Simulation summary

HSE06 hybrid DFT predicts that Bi on Al's site in α-Al2O3 (charge +1, spin 1/2, about C3 symmetry, nucleus: O with 3 Al at 1.84 to 1.98 Å and 1 Bi at 2.08 Å, 2.08 Å from the atom with the most spin, mean of 3 alike) (remark: the sign means little, as η is near 1) has a ¹⁷O quadrupolar coupling constant CQ of 2.74 MHz and a quadrupole asymmetry parameter of 0.90.

r2SCAN on HSE06 geometries gives the C_{O}-Kᵢ associate in α-quartz silica [No. 154] (charge +1, spin 1, about C1 symmetry, nucleus: O with 2 Si at 1.61 to 1.62 Å, 2.71 Å from the atom with the most spin) a ¹⁷O quadrupolar coupling constant CQ of -5.18 MHz and a Voronoi spin population of the atom of 0.047 electrons.

r2SCAN on HSE06 geometries predicts that Sr_{Ga} in beta-gallium oxide (charge +2, spin 3/2, on the Ga site with 6 O at a mean 2.00 Å, about Cs symmetry, nucleus: O with 2 Ga at 1.87 Å and 1 Sr at 2.34 Å, 3.82 Å from the atom with the most spin) (remark: a lower, rearranged state exists; a state with opposed spins is lower; the ground state is unsure; the sign means little, as η is near 1) has a ¹⁷O quadrupolar coupling constant CQ of -6.28 MHz.

PBEsol on HSE06 geometries gives the Nb_{Zr}-v_{O} associate in monoclinic zirconia [No. 14] (charge 0, spin 1/2, on the O site with 4 Zr at a mean 2.21 Å, about C1 symmetry, nucleus: O with 1 Nb at 2.04 Å and 2 Zr at 2.07 to 2.14 Å, 2.04 Å from the atom with the most spin) (remark: the sign means little, as η is near 1) a ¹⁷O quadrupolar coupling constant CQ of -1.32 MHz.

r2SCAN on HSE06 geometries predicts that the Sn_{Hf}-Cuᵢ associate in monoclinic hafnium oxide (charge 0, spin 1/2, about C1 symmetry, nucleus: O with 1 Cu at 2.03 Å and 3 Hf at 2.12 to 2.18 Å, 2.58 Å from the atom with the most spin) (remark: this charge is never the stable one) has a ¹⁷O quadrupolar coupling constant CQ of -2.38 MHz and a Voronoi spin population of the atom of 0.094 electrons.

r2SCAN on HSE06 geometries gives Co on Hf's site in HfSiO4 [I41/amd] (charge -3, spin 1, about C2v symmetry, nucleus: O with 1 Si at 1.59 Å, 1 Hf at 2.11 Å and 1 Co at 2.27 Å, 2.27 Å from the atom with the most spin, mean of 2 alike) a ¹⁷O quadrupolar coupling constant CQ of -2.66 MHz and a Voronoi spin population of the atom of 0.012 electrons.

r2SCAN on HSE06 geometries predicts that the Al_{La}-Y_{La} associate in A-type lanthanum oxide (charge +1, spin 1/2, about C1 symmetry, nucleus: O with 1 O at 2.47 Å, 1 Y at 2.47 Å and 4 La at 2.58 to 3.17 Å, with the most spin) (remark: a lower, rearranged state exists) has a ¹⁷O quadrupolar coupling constant CQ of -12.3 MHz and a Voronoi spin population of the atom of 0.714 electrons.

PBEsol on HSE06 geometries gives Ag on Zn's site next to Li on Zn's site in wurtzite ZnO [P63mc] (charge -1, spin 1/2, about Cs symmetry, nucleus: O with 3 Zn at 1.94 to 1.95 Å and 1 Ag at 2.31 Å, 2.31 Å from the atom with the most spin, mean of 2 alike) (remark: the sign means little, as η is near 1) a ¹⁷O quadrupolar coupling constant CQ of 1.10 MHz.

HSE06 hybrid DFT predicts that Ga on Hf's site next to W on Hf's site in HfZrO4 [Pc] (polar orthorhombic phase, Hf and Zr in alternate (001) planes, charge -2, spin 3/2, about C1 symmetry, nucleus: O with 1 Zr at 2.11 Å, 1 Hf at 2.12 Å and 1 W at 2.12 Å, 2.12 Å from the atom with the most spin) (remark: the sign means little, as η is near 1) has a ¹⁷O quadrupolar coupling constant CQ of 2.14 MHz and a quadrupole asymmetry parameter of 0.97.

r2SCAN on HSE06 geometries gives the Na_{Mg}-v_{O} associate in magnesium oxide (charge 0, spin 1/2, about C4v symmetry, nucleus: O with 6 Mg at 2.09 to 2.11 Å, 6.33 Å from the atom with the most spin, mean of 4 alike) a ¹⁷O quadrupolar coupling constant CQ of 0.09 MHz and a Voronoi spin population of the atom of 0.001 electrons.

r2SCAN on HSE06 geometries predicts that Co on Ti's site in rutile TiO2 [P42/mnm] (charge 0, spin 1/2, about C1 symmetry, nucleus: O with 3 Ti at 1.92 to 2.01 Å, 4.05 Å from the atom with the most spin) (remark: a lower, rearranged state exists; the sign means little, as η is near 1) has a ¹⁷O quadrupolar coupling constant CQ of 1.34 MHz.